Calculated properties

| Compound | Symmetry | System | Method | Result |
|---|---|---|---|---|
| ordered Mg0.75Zn0.25F2 | Pmmm, no. 47 | - | HSE06@PBE | theoretical Eg 8.03 eV |
| YTiAl2O6 | I-42m, no. 121 | - | r2SCAN | cell volume per atom 9.6 A^3/atom |
| wurtzite lithium bromide | P6_3mc, no. 186 | uniaxial [1-100] strain of -4.5%, laterally clamped | PBEsol | mean nearest-neighbor separation 2.472 Å; shortest Li–neighbor distance in the first coordination shell 2.472 Å; d_max from Li to its first coordination shell 2.487 Å |
| CaGa2 | R-3m | - | PBEsol | cell volume per atom 23.8 A^3/atom |